First-principles data

With r2SCAN+D3(BJ)-ATM, we obtain for a neutral C interstitial (C<sub>i</sub>) in Zr<sub>3</sub>CN [R-3] (cell size N<sub>atoms</sub> = 30) a N(E) within ~0.4 eV of E<sub>F</sub> of 0.484 states/eV per atom.